Computed values

## lanthanum nickel phosphide (LaNi₂P₂) (space group I4/mmm, No. 139), (100) face, thickness t = 4.0 Å
PBE results
⟨d_NN⟩: 2.349 Å
slab thickness between the outermost nuclei: 2.042 Å
min. internuclear distance: 2.237 Å

## ordered CaTe₀.₇₅Se₀.₂₅ (space group Pm3̄m, No. 221), point defect Bi_Ca (next to 2 Se and 4 Te), with 25% bismuth
PBEsol results
remark: doubtful
net magnetic moment of the simulation cell (spin only): 0.230 μ_B
largest local magnetic moment (spin contribution): 0.070 μ_B